Calculated properties

At the r2SCAN on HSE06 geometries level, Si on Hf's site next to a vacancy of O in HfO2 (Pca21) (charge -1, spin 1/2, on the O site with 3 Hf at a mean 2.10 Å, about C1 symmetry, nucleus: Hf with 7 O at 2.07 to 2.26 Å, 3.15 Å from the atom with the most spin) (remark: the electron may be partly the host's own; the isotropic part lacks core polarization) shows an isotropic hyperfine coupling constant of ¹⁷⁷Hf of -5.15 MHz and a ¹⁷⁷Hf anisotropic hyperfine parameter b (A∥ = a + 2b) of 2.07 MHz.

According to DFT (LDA), sphalerite-type GaN with Sr and Ti occupying 4.17% and 4.17% of the cation sublattice, respectively (unstressed, disorder represented by a single Ga₄₄Sr₂Ti₂N₄₈ quasirandom cell) (remark: not checked against measurements) has an a-axis lattice parameter of 4.501 Å.